Formula, Space group, Case, Method, Result, measured
Ta2O5, Pmmn, -, DFT-PBEsol, cell parameter a 3.845 Å; unit-cell edge length b 13.02 Å; unit-cell parameter c 3.867 Å; volumetric mass density 7.584 g/cm³; average nearest-neighbor distance 1.930 Å; shortest nearest-neighbor distance 1.903 Å, Ta2O5 (phase not stated): density 8.2 g/cm³ (given as specific gravity)
hexagonal TiMoN2, P6_3/mmc, "substitutional vanadium impurity at the Mo site, on 1 of 8 sublattice sites", DFT-PBE, D(E) averaged from about 0.4 eV below to about 0.4 eV above EF 0.577 states/eV per atom, -
cubic MgSc2Al, Fm-3m, -, DFT-PBEsol, ΔHf -0.29 eV atom⁻¹, -
TaNbN2, P-6m2, "(11-20) surface, 8.9 Å film", DFT-PBEsol, average nearest-neighbor distance 2.103 Å; extent of the slab's atomic coordinates along the surface normal 7.346 Å; shortest nearest-neighbor distance 2.004 Å, -